Calculated properties

r²SCAN+rVV10 run on single Cu atom on freestanding graphene with a divacancy reconstructed into three pentagons and three heptagons (remark: not checked against measurements) finished: activation energy for penetration of the sheet from the site where it lands = 3.36 eV
DD-PBE0 on HSE06 geometries run on InGaZnO4 (space group P2/m, monoclinic), In vacancy adjacent to Al at the Zn position, Ga and Zn ordered in rows, charge -1, spin 1/2, on the In site with 6 O at a mean 2.19 Å, about Cs symmetry, nucleus: Al with 4 O at 1.75 to 1.84 Å, part of the defect, 5.74 Å from the atom with the most spin finished: ²⁷Al C_Q = -2.23 MHz, integrated spin magnetization in the atom's Voronoi volume = 0.000 electrons
HSE06 run on rutile TiO2 (space group P42/mnm, tetragonal), interstitial Zn (remark: a lower state may be missing; this method missed its lab check on levels) finished: PL band width W(300 K) for hole capture by the +1 state = 0.67 eV
a collision-limit estimate on CCSD(T)//PBE0-D3(BJ) run on gas-phase reaction [MgEt2]2 → 2 MgEt2 (remark: not checked against measurements) finished: log10 of an upper bound on the high-pressure rate constant in s⁻¹ at 200 °C = 6.2, log10 of an upper bound on the high-pressure rate constant in s⁻¹ at 300 °C = 8.5, log10 of an upper bound on the high-pressure rate constant in s⁻¹ at 400 °C = 10.1
PBE0-D3(BJ) run on gas-phase reaction SnEt4 + HF → SnEt3F + C2H6 (remark: not checked against measurements; the barrier from the reactants' complex may be much higher) finished: H_TS − ΣH(separated reactants) at 298 K, one step = 75.2 kJ mol⁻¹, entropic term ΔS‡ of the one-step barrier at 298 K and 1 bar, measured from separated reactants = -140 J/(mol K)
ωB97M-V//ωB97X-D3(BJ) run on the gas-phase dissociative electron attachment e⁻ + TiCl3(NHtBu) → TiCl3⁻ + NHtBu (remark: not checked against measurements) finished: thermodynamic threshold energy at 0 K = 0.98 eV
rev-vdW-DF2 run on the reaction Ru(dmpd)2* → Ru(CH3C(CH)CHC(CH2)CH3)(dmpd)* + H* on Ru(0001) precovered with 3.8 NH per nm², 1.59 nm² cell, dmpd: 2,4-dimethylpentadienyl (remark: the barrier may be too low, as DFT didn't follow the whole path) finished: breaking C-H bond distance at the TS = 1.41 Å, transition-state imaginary-mode wavenumber with immobile slab atoms, sign dropped = 209 cm⁻¹, transition-state net Bader charge of the adsorbate = -0.52 e, zero-point vibrational energy correction to the forward reaction barrier = -0.23 eV
LAK on r²SCAN geometries run on a-InGaZnO (In:Ga:Zn = 3:1:2), O atom (of a hydroxyl; neighbours Ga at 1.91 Å (which has 4 O), Zn at 1.92 Å (4 O); H at 0.988 Å; 0.99 Å from the defect) at interstitial H (charge +1; as a hydroxyl; nearest metals Zn at 2.2 Å, Ga at 2.5 Å, Ga at 2.8 Å, Zn at 2.8 Å and In at 3.0 Å) (remark: such values missed their lab check; a learned potential made the glass) finished: ¹⁷O NMR quadrupolar coupling parameter C_Q = -5.52 MHz, EFG asymmetry parameter η = 0.27
PBEsol at r²SCAN's lattice run on Si, interstitial O adjacent to a substitutional Te dopant, charge 0, Cs symmetry, local vibrational mode: the 2nd highest of 2, mostly of atoms other than the defect's O finished: harmonic vibrational frequency (64-site supercell, single k-point) = 622 cm⁻¹
RPBE//rev-vdW-DF2 run on HfCl on Hf/N-terminated HfN(100) (remark: the same calculation in rev-vdW-DF2 missed its lab check) finished: formation energy w.r.t. Hf(s) + HCl(g) + H2(g) = -0.31 eV
B3LYP-D4/C-PCM run on second intermediate in the aqueous cleavage of the Si-N bond of Si(NH2)2(OH)-NHSiH3 (a cluster model of silicon nitride) by H3PO4 with H3O⁺, 3 further explicit waters, etchant at 1 mol/L, its parts already together, associative path; at this point: adduct finished: distance between the central Si and the leaving N = 1.938 Å
PBE0-D3(BJ) run on gaseous Cr(tfac)3, tfac: trifluoroacetylacetonato finished: d(Cr-O), centre to ligand = 1.970 Å, intrinsic atomic orbital charge on the central Cr = 1.52 e, atoms-in-molecules (AIM) charge of the central Cr atom = 1.97 e
PBE0-D3(BJ)/SMD//B3LYP-D4 run on Si–N bond-breaking reaction of Si(OH)3-NHSiH3 (a cluster representing silicon nitride) with HF and HCl in water, 3 further explicit waters, etchant at 1 mol/L, its parts already together, associative path (remark: this method missed its lab check) finished: ΔG of the reactant complex vs. separated reactants (25 °C) = -0.7 kJ mol⁻¹, Gibbs free energy of the first transition state (Si-F bond formation and H transfer) relative to the separated reactants at 25 °C = 26.4 kJ mol⁻¹, relative Gibbs energy of the intermediate adduct (25 °C, separated reactants taken as zero) = -19.5 kJ mol⁻¹, free energy of the second transition state (Si–N bond breaking) relative to the isolated reactants at 25 °C = -4.3 kJ mol⁻¹, Gibbs free energy of the product complex relative to the separated reactants at 25 °C = -77.1 kJ mol⁻¹
ωB97M-V//ωB97X-D3(BJ) run on gas-phase dissociation ZrCp2 → ZrCp + Cp (remark: not checked against measurements; a ground state's spin is unsure) finished: 0 K bond dissociation energy = 4.92 eV
a mean-field microkinetic model on r²SCAN+rVV10//rev-vdW-DF2 (worse than guessing on published processes) run on thermal atomic layer deposition of Mo on Mo(110) from MoI4 and (CH3)3CNH2, with MoI4 dosed first, doses: 10 Pa for 2 s then 100 Pa for 10 s, with 5 s purges (remark: this model missed its lab check; unlimited, CVD-like growth from an endless supply of gas) finished: net Mo GPC at 400 °C = 1.4 atoms/nm²
optB88-vdW//r²SCAN+rVV10 run on bare (110) face of tungsten, inhibitor layer of hexanethiol (bound by HexSH → C6H13S* + ½ H2), 1.48 nm² cell (remark: r2SCAN+rVV10 missed its lab check on layers' densities and losses) finished: incremental reaction energy per molecule from 4 to 4.7 molecules per nm² = -2.50 eV, incremental reaction energy per molecule from 4.7 to 5.4 molecules per nm² = -2.08 eV, incremental reaction energy per molecule from 5.4 to 6.1 molecules per nm² = -2.25 eV, incremental reaction energy per molecule from 6.1 to 6.7 molecules per nm² = 0.46 eV
HSE06 run on ordered Hf0.5Zr0.5O2 (space group Pc, monoclinic), oxygen divacancy, polar orthorhombic phase, Hf and Zr in alternate (001) planes, charge +1, spin 1/2, on the O site with 1 Hf and 2 Zr at a mean 2.11 Å and the O site with 2 Hf and 2 Zr at a mean 2.19 Å, about C1 symmetry, nucleus: Hf with 6 O at 2.03 to 2.24 Å, 3.91 Å from the atom with the most spin finished: integrated spin magnetization in the atom's Voronoi volume = 0.180 electrons, s-orbital spin population in the atom's PAW sphere = 0.003 electrons, N_p↑ − N_p↓ in the atom's PAW sphere = 0.005 electrons, d contribution to the site's PAW-sphere spin magnetisation = 0.070 electrons
HSE06 on r²SCAN geometries run on a-InGaZnO (In:Ga:Zn = 5:1:6), Zn atom (bonded to 4 O; 3.09 Å from the defect) at an O vacancy holding one H (charge -1; as H on metal; the missing O was bonded to 1 In and 3 Zn; nearest metals Zn at 1.6 Å, Zn at 1.8 Å, In at 2.0 Å, Zn at 2.2 Å and Zn at 3.1 Å) (remark: such values missed their lab check; a learned potential made the glass; it may ionize in a larger cell; metals trap two of the electrons, and in HSE06 such forms are almost never as stable as charge +1) finished: ⁶⁷Zn quadrupole coupling constant (C_Q) = -17.4 MHz
r2SCAN run on S replacing W at the coincidence heterointerface of the tetragonal polymorph of WSi2, (110) face, and the Ta-terminated (0001) face of WC-prototype TaN, one solute atom per 0.71 nm², matched at 4:9 surface cells, rotated by 0.2°, TaN strained by 3.1% and 2.3% (remark: this method missed its lab check; an idealized interface, with no sites tried inside the TaN; the host has moments that may be an artifact; the conductor would break within itself first) finished: free-surface minus interface segregation energy per solute atom (Rice-Wang, negative = embrittling), with the solute on the TaN fracture surface = -4.92 eV, segregation-induced change in W_sep per unit area (solute staying on the TaN fracture surface) = -1.11 J/m2
ωB97M-V//ωB97X-D3(BJ) run on dissociative electron capture by gaseous CF2ClI to give CFClI + F⁻ (remark: not checked against measurements) finished: thermodynamic threshold energy at 0 K = 1.52 eV
ωB97M-V/C-PCM//B3LYP-D4 run on the aqueous cleavage of the Si-N bond of Si(OH)3-N(SiH3)2 (a cluster model of silicon nitride) by water (helped by HF), 3 further explicit waters, etchant at 1 mol/L, associative path (remark: this method missed its lab check) finished: ΔG of the reactant complex vs. separated reactants (25 °C) = 23.4 kJ mol⁻¹, activation free energy from the separated reactants to the first transition state (Si–O bond formation) at 25 °C = 80.2 kJ mol⁻¹, relative Gibbs energy of the intermediate adduct (25 °C, separated reactants taken as zero) = 57.9 kJ mol⁻¹, Gibbs free energy of the product complex relative to the separated reactants at 25 °C = 1.4 kJ mol⁻¹
rev-vdW-DF2 run on clean TiN(100), ordered monolayer of the thiol C10H5F17S (R-SH → RS* + ½ H2, R = 1H,1H,2H,2H-perfluorodecyl), 3.74 molecules per nm², 2 per cell (remark: this kind of calculation missed its lab check; such changes were mostly too negative) finished: work function difference (coated minus uncoated) = 2.48 eV
HSE06 run on interstitial O near the interface of amorphous SiO2 on amorphous InGaZnO4 (model 2), 1.1 Å into the amorphous InGaZnO4 from interface 2, bonded to 2 In + 1 Zn at charge +2, bonded to 2 In + 1 Zn at charge -2 (remark: one site in one model; the defect moves or rebonds away from this site; this method missed its lab check) finished: isotropic 17O hyperfine parameter at the most spin-polarized atom in charge state +2 = -27.8 MHz
PBE0-D3(BJ) run on gas-phase reaction TeCl(OH) → TeCl + OH (remark: not checked against measurements; spin-orbit coupling is treated only roughly) finished: bond dissociation energy at 298 K (as an enthalpy) = 259.2 kJ mol⁻¹, entropy of reaction at 298 K and 1 bar = 128 J/(mol K)